compound  space group  case  method  remark  double donor level (2+/+) above Ev [eV]  double donor level (2+/+) below Ec [eV]  donor level (+/0) above Ev [eV]  donor ionization energy (+/0) [eV]  acceptor ionization energy (0/−) [eV]  acceptor level (0/−) below Ec [eV]
GaAl7N8  Cm  Mn on Ga's site, an ordered alloy  DD-RSH-CAM  less sure for a partly filled d or f shell; this method missed its lab check  0.56  5.42  1.22  4.77  2.32  3.67